First-principles data

LAK on r²SCAN geometries predicts that an O atom (bonded to 1 In, 1 Ga and 1 Zn; 2.75 Å from the defect) at interstitial H (charge -1; as H on metal; nearest metals Zn at 1.7 Å, In at 1.8 Å, In at 2.8 Å, Ga at 3.3 Å and Zn at 3.5 Å) in amorphous InGaZnO4 (cooled at 3 K/ps) (remark: such values missed their lab check; a learned potential made the glass; usually not the lowest form at this charge) has a quadrupole coupling C_Q of ¹⁷O of 5.05 MHz.